Simulation summary

[r²SCAN] CaMgZn4 (space group F-43m): density = 5.05 g/cm3, formation energy with respect to competing phases = 44 meV per atom, E_coh per atom = 1.83 eV atom⁻¹, N(E_F) = 0.34 per eV per atom
[r²SCAN] NaTlSe2 (space group I41/amd): density = 6.17 g/cm3, formation energy with respect to competing phases = 29 meV per atom, E_coh per atom = 2.71 eV atom⁻¹
[rev-vdW-DF2] Na4H2O (space group R-3m): density = 1.68 g/cm3
[r²SCAN] Sr2LaSbO6 (space group P2_1/c): density = 5.85 g/cm3, formation energy with respect to competing phases = -5 meV per atom, E_coh per atom = 5.56 eV atom⁻¹ [experimental value: Sr2LaSbO6 (cubic, Fm-3m): density = 5.91 g/cm³]
[r2SCAN+rVV10] Cs2GeI3Br (space group Cmc2_1): volume = 44.1 Å³/atom
[GGA-PBEsol] TaWB3 (space group Cmcm), wavelength: 450, thickness: 10: reflectance at 450 nm = 56 %, localized surface plasmon resonance quality factor −ε_1/ε_2 at 450 nm = 0.37, L* = 86, red–green coordinate a* = -2, colour coordinate b* = 9, chroma C* = 9
[HSE] AgZn2InTe4 (space group I-4): calculated band-gap energy = 1.34 eV
[r²SCAN] Ba2HfSbO6 (space group R3m): net magnetization = 0.00 μ_B/atom
[r2SCAN+rVV10] sodium peroxide (space group R-3): net magnetization = 0.00 μ_B/atom
[r²SCAN] CaRh2Si2 (space group I4/mmm): phonon-limited resistivity at 300 K along the most conductive direction (r2SCAN) = 8.04 μΩ-cm, resistivity anisotropy ρ_max/ρ_min (r2SCAN) = 1.63, r2SCAN electron-phonon resistivity at 77 K in the Ziman approximation = 1.09 μΩ-cm, r2SCAN phonon-limited TCR at 300 K = 0.402 % per K, τ_Drude (300 K, r2SCAN) = 21.4 fs, plasma energy ħω_p (r2SCAN) = 4.59 eV
[r²SCAN] ThBe2B6 (space group Immm): calculated band-gap energy = 0.00 eV
[r2SCAN+rVV10] CrTeCl (space group I4_1md): formation energy = -0.94 eV atom⁻¹
[r²SCAN] RhAsS (space group P2_13): high-frequency dielectric constant = 16.89, lowest optical phonon frequency at Γ = 146 cm⁻¹, maximum phonon frequency ω_max at Γ (with NAC) = 383 cm⁻¹, polar coupling factor 1/ε(∞) − 1/ε(0) = 0.0097
[r²SCAN] CsTaO3 (space group Pm-3m): density = 8.65 g/cm3, formation energy with respect to competing phases = 239 meV per atom, E_coh per atom = 6.05 eV atom⁻¹
[r2SCAN+U] double perovskite Tl2NiMnO6: net magnetization = 0.50 μ_B/atom
[a learned potential, Reuss's bound at 300 K, on a structure that the potential relaxed and DFT didn't] GdCo3B2 (space group P6/mmm): MLFF Reuss bound on the bulk modulus at T = 300 K = 190.5 GPa